Simulation summary

PET-OMat-S (machine-learned potential) run on intermetallic Mn2Co4AlSn (R-3m) finished: elastic constant C44 = 84.11 GPa, Poisson's ratio (Hill average) = 0.274, longitudinal speed of sound in a polycrystal = 6.053 km/s, transverse speed of sound in a polycrystal = 3.380 km/s, elastic Debye temperature = 483.2 K
hybrid DFT (HSE06) run on Sr4CaCu (P4/mmm) finished: elastic constant C44 = 5.21 GPa, Poisson's ratio (Hill average) = 0.369, longitudinal speed of sound in a polycrystal = 2.669 km/s, transverse speed of sound in a polycrystal = 1.216 km/s, elastic Debye temperature = 115.2 K
MACE-MPA-0 (machine-learned potential) run on intermetallic TaNbAu8 (P4/m) finished: elastic constant C44 = 44.06 GPa, Poisson's ratio (Hill average) = 0.399, longitudinal speed of sound in a polycrystal = 3.499 km/s, transverse speed of sound in a polycrystal = 1.433 km/s, elastic Debye temperature = 185.5 K
PET-MAD-S 1.6 (machine-learned potential) run on cadmium mercury selenide Cd5Hg2Se7 (R3m) finished: elastic constant C44 = 12.58 GPa, Poisson's ratio (Hill average) = 0.362, longitudinal speed of sound in a polycrystal = 3.292 km/s, transverse speed of sound in a polycrystal = 1.531 km/s, elastic Debye temperature = 166.9 K